Simulation summary

Crystal	System	Theory	Remark	Result
clean Mo(110) surface	reaction [CH3S]* + Mo(CO)6 → [CH3S]Mo(CO)5* + CO at a full inhibitor layer of methanethiol (bound by MeSH → CH3S* + ½ H2; 7.8 per nm²), lateral cell area 1.54 nm², under 10 Pa of gas	transition-state theory on r2SCAN+rVV10	not checked against measurements; a product has no bond to the surface, and might desorb; from a constrained structure, not a true saddle; with estimated vibrations	log10 of the reverse rate constant in s⁻¹ (250 °C) 3.9
clean W(110) surface	reaction [C4H10O3P]H* + Hf(OtBu)4 → [C4H10O3P]Hf(OtBu)3* + tBuOH (Hf(OtBu)4 = tetrakis(tert-butoxo)hafnium) at a full inhibitor layer of butylphosphonic acid (bound by BuPO3H2 → PC4H10O3* + ½ H2; 5.4 per nm²), less one molecule per cell,, lateral cell area 1.48 nm², under 10 Pa of gas	transition-state theory on r2SCAN+rVV10	not checked against measurements; a higher saddle may lie on the way; a product has no bond to the surface, and might desorb; an inhibitor lifts off the surface, over an unknown barrier; an unconfirmed saddle; the reference layer relaxed to a lower form; with estimated vibrations	log10 of the reverse rate constant in s⁻¹ (250 °C) 3.4
pristine TiN(100)	reaction MoO2Cl2 → MoO2Cl* + Cl* at a full inhibitor layer of butanal (bound by butanal → C4H7O* + ½ H2; 5.6 per nm²), lateral cell area 1.78 nm², under 10 Pa of gas	transition-state theory on rev-vdW-DF2//r2SCAN+rVV10	not checked against measurements; from a constrained structure, not a true saddle; the top may be a constrained point on the way into the layer; with estimated vibrations	log10 of the reverse rate constant in s⁻¹ (400 °C) 5.2
clean Ru(0001) surface	reaction Ru(chd)(CO)3 → C9H7O3Ru* + H* (by C-H scission; Ru(chd)(CO)3 = tricarbonyl(1,3-cyclohexadiene)ruthenium) at a full inhibitor layer of acetic acid (bound by AcOH → C2H3O2* + ½ H2; 7.6 per nm²), less one molecule per cell,, lateral cell area 1.57 nm², under 10 Pa of gas	transition-state theory on optB88-vdW//r2SCAN+rVV10	not checked against measurements; a product has no bond to the surface, and might desorb; with estimated vibrations	log10 of the reverse rate constant in s⁻¹ (250 °C) 3.2
OH-terminated amorphous HfO2 (6.7 OH nm⁻²)	reaction O-H* + Hf(MeCp)2Me(OMe) → O-Hf(MeCp)2Me* + MeOH (Hf(MeCp)2Me(OMe) = methoxo(methyl)bis(methylcyclopentadienyl)hafnium) at a full inhibitor layer of bis(dimethylamino)dimethylsilane (bound by SiMe2(NMe2)2 + H* → SiC4H12N* + C2H7N; 1.7 per nm²), less one molecule per cell,, lateral cell area 1.19 nm², under 10 Pa of gas	transition-state theory on r2SCAN+rVV10	not checked against measurements; a spectator ligand has slipped on or left its metal; one patch of a glass that a learned potential made; with estimated vibrations	log10 of the reverse rate constant in s⁻¹ (250 °C) 9.8
clean Cu(111) surface	reaction Hf(NMe2)4 → C8H23HfN4* + H* (by C-H scission; Hf(NMe2)4 = tetrakis(dimethylamido)hafnium) at a full inhibitor layer of thiophene (bound by thiophene → C4H3S* + ½ H2; 4.7 per nm²), lateral cell area 1.48 nm², under 10 Pa of gas	transition-state theory on optB88-vdW//r2SCAN+rVV10	not checked against measurements; a product has no bond to the surface, and might desorb; an unconfirmed saddle; the inhibitors move aside, over an unknown barrier; with estimated vibrations	log10 of the reverse rate constant in s⁻¹ (250 °C) 7.2